Calculated properties

DFT-r2SCAN predicts that the (111) surface plane of cubic Ni2ZrAl in No. 225 (non-spin-polarized) has an E_surf of 2.1 J m-2.
DFT-r2SCAN gives the (100) surface of Ba6Si2O in P21/c (remark: perhaps lowered by a distortion) an E_surf of 0.5 J m-2.
DFT-r2SCAN gives the (001) surface plane of triclinic Mg8Hg3BeS12 in No. 1 an E_surf of 0.5 J m-2.
DFT-r2SCAN predicts that the (130) surface plane of orthorhombic Mg3V2O8 in No. 64 has an E_surf of 0.9 J m-2.
DFT-r2SCAN predicts that the (100) surface plane of cubic NaPd3B in No. 221 has an E_surf of 1.3 J m-2.
DFT-r2SCAN predicts that the (1-10) surface plane of triclinic Na7Sr8Mn8CoH48 in No. 1 (remark: may be polar) has an E_surf of 0.4 J m-2.
DFT-r2SCAN gives the (001) surface plane of tetragonal Y2MgCu2 in No. 127 an E_surf of 1.2 J m-2.
DFT-r2SCAN predicts that the (01-11) surface plane of rhombohedral Y2Cu17 in No. 166 has an E_surf of 1.5 J m-2.
r²SCAN+rVV10 predicts that the (001) surface plane of tetragonal ordered Mg0.75Cd0.25Te in No. 115 has an E_surf of 0.5 J m-2.
DFT-r2SCAN gives the (100) surface plane of monoclinic Al2Te3 in No. 9 (remark: may be polar) an E_surf of 0.4 J m-2.
DFT-r2SCAN gives the (101) surface plane of orthorhombic La2Au5Ge3 in No. 72 an E_surf of 0.9 J m-2.
DFT-r2SCAN gives the (121) surface plane of tetragonal Ir4Al in No. 87 an E_surf of 2.2 J m-2.